H_i in amorphous InGaZnO<sub>4</sub>, averaged across 7 hydroxyl sites whose O is coordinated to 2 In and 1 Ga by HSE06 (remark: a learned potential made the glass; not checked against measurements) => smallest single-jump barrier for the proton to move to another O, charge +1 0.61 eV
O interstitial in amorphous In-Ga-Zn-O (In:Ga:Zn = 10:1:1), mean over 4 sites with 3 In around the defect's anion by HSE06 (remark: a learned potential made the glass; not checked against measurements; it may sooner change its charge at most sites; a lower hop is often missed) => lowest single-hop barrier (charge -2, the spare oxide ion moves on) 0.71 eV